Formula & Symmetry & Case & Theory & Remark & Surface energy [J/m2] \\
\hline
Cd3Hg2S4Se & I-4m2 & (100) surface, 6.3 Å film & HISS & doubtful: it includes the strain energy of another functional's geometry & 0.38 \\
MoRhCo2 & P3m1 & (11-20) surface, 4.0 Å film & DFT (LDA) & doubtful: it includes the strain energy of another functional's geometry & 3.17 \\
tetragonal CaSc$_4$Ni$_5$(110) & #123 & thickness t = 4.5 Å & DFT (r2SCAN) & - & 1.20 \\
ThCl4 & I41/a & (100) surface, 9.7 Å film & DFT-PBEsol & - & 0.15 \\
trigonal CdZn$_3$Se$_2$Te$_2$(11$\bar{2}$0) & #156 & thickness t = 4.2 Å & rMS-RPBEl & doubtful: it includes the strain energy of another functional's geometry & 0.06 \\
monoclinic CuCdAlS$_3$(010) & #8 & thickness t = 5.7 Å & DFT (r2SCAN) & - & 0.56 \\
orthorhombic Hf$_3$Ti$_2$C$_2$N$_3$(010) & #44 & thickness t = 6.7 Å & PET-OMat-S (machine-learned potential) & - & 1.29 \\
SrNiAl2 & R3m & (11-20) surface, 10.5 Å film & DFT (r2SCAN) & - & 1.03 \\